Simulation summary

[PBE+D4] BiSb3Te6 [Cm], sheet, 1 layer: EA = 3.43 eV
[r²SCAN+D3(BJ)-ATM] (11-20)-oriented rhombohedral Sc3AlN4 surface [R-3m, #166], 7.7 Å film: EA = 2.88 eV
[PW91] (11-20)-oriented wurtzite BeO surface [P6_3mc, #186], 13.5 Å film: EA = 1.36 eV [lab value: BeO (P63mc): electron affinity 1.5 eV]
[GGA-PBE] GeSi3 [C2/m], (100) surface, 19.0 Å film, hydrogen-capped: EA = 3.76 eV
[r²SCAN] (1 1 0)-oriented orthorhombic TiSnSe4 surface [Imma, #74], 10.4 Å film: EA = 5.27 eV
[GGA-PBEsol] wurtzite InSb [P63mc], (11-20) surface, 9.2 Å film: EA = 3.79 eV [lab value: InSb (F-43m): electron affinity 4.59 eV (300 K)]
[GGA-PBEsol] GaAl2P3, (010) thin film, about 12 Å thick ({110} on the underlying cubic axes), with As for the outermost P: EA = 4.28 eV
[PBE+D3(BJ)] (0 1 0)-oriented orthorhombic ZnSiN2 surface [Pna2_1, #33], 9.5 Å film: EA = 3.63 eV
[GGA-PBE] (1 1 1)-oriented cubic CaF2 surface [Fm-3m, #225], 9.2 Å film: EA = 1.15 eV
[PBE+D3] (0 1 0)-oriented monoclinic Na2Ag3Cl5 surface [C2/m, #12], 5.9 Å film: EA = 2.95 eV
[r²SCAN] Ge7C [P3m1], (11-20) surface, 3.8 Å film: EA = 4.40 eV
[GGA-PBE] TiO2(B) [C2/m], (001) surface, 12.7 Å film: EA = 4.40 eV [lab value: TiO2 (rutile, P42/mnm): electron affinity 3.9 eV (approximate)]